First-principles data

[rev-vdW-DF2 with spin-orbit coupling] van der Waals heterostructure of monolayer ZrS2 on polar monolayer Al2Se3 (α-In2Se3 structure), 1×1 on 1×1 cells, the polar layer strained to fit, the polar layer's dipole away from ZrS2, which lies on its sixfold side (remark: not checked against measurements): valence band offset (ZrS2 VBM minus polar-layer VBM) = -0.228 eV, valence-band maximum (VBM) energy of ZrS2 aligned to the vacuum beneath the polar layer = -4.698 eV, CBM offset ΔE_CBM of ZrS2 referenced to the polar layer = -0.554 eV, E_C of ZrS2 relative to E_vac on the polar-layer side of the stack = -3.636 eV